Calculations on (O₂)_i in a-InGaZnO₄ (located by a void, where at net charge 0 it sits as triplet molecular O₂, one end forming a 2.63 Å In–O bond and the other O free of metal bonds) with hybrid DFT (HSE06) (remark: a learned potential made the glass; not checked against measurements, and a related check on crystals missed; one site in one model) yield a transition level ε(0/2-) measured down from the CBM of 0.33 eV, a transition level ε(0/-) measured down from the CBM of 0.18 eV and a transition level ε(-/2-) measured down from the CBM of 0.47 eV.